| crystal | space group | functional | result |
|---|---|---|---|
| Bi3FeO7 | P21 | r²SCAN+U | largest atomic magnetic moment 3.89 Bohr magnetons; magnetic polarization J 0.00 T; FM stabilisation energy against the most favourable competing order -35 meV per magnetic atom |
| Tm6Pd2Al | Immm | r²SCAN | second-highest principal plasma energy divided by the highest 0.84; solar absorptance of a flat surface 41 %; visible light transmittance of a film 10 nm thick 28 %; negative of the ratio of the real to the imaginary part of the permittivity at 633 nm 0.28; optical reflectance for 633 nm light 58 %; reflectance contrast between polarisations at 633 nm 7 points |